DFT results

* bare Pt(111), surface Pt atom (bonded to 9 Pt, and to B of the adsorbate; 0.1 Å above the adsorbate-free surface's top heavy atom; one of 2 alike) beside the adsorbed product of the step BCl3 → BCl2* + Cl*, coverage 0.94 per nm²: r2SCAN ΔSCF on r2SCAN+rVV10 geometries (remark: its lab check passed, but had no case like this; the program warned about the relaxation's electronic state; the product may have lower forms) Pt 4f7/2 BE (vs. E_F, one-point calibration to experiment) 71.26 eV, Pt 4f7/2 CLS relative to the substrate component 0.20 eV, Pt 4f7/2 XPS shift due to initial-state effects, measured from the substrate's own peak -0.22 eV, ΔBE_final(Pt 4f7/2) vs. substrate peak 0.42 eV